Calculated properties

compound, system, theory, remark, ΔEB(O 1s) with respect to the pristine-film O average [eV]
amorphous InGaZnO4, "O atom (neighbours In at 2.11 Å (which has 5 O), In at 2.12 Å (5 O), In at 2.13 Å (5 O); 2.77 Å from the defect) at an O vacancy holding one H (charge +1; as H on metal; the missing O was bonded to 1 In, 1 Ga and 1 Zn; nearest metals Ga at 2.0 Å, Zn at 2.0 Å, In at 2.5 Å, Zn at 3.2 Å and In at 3.4 Å)", r2SCAN ΔSCF, "not checked against measurements; a learned potential made the glass; without the cell's charged background, about 0.2 eV higher per unit of positive charge", 0.04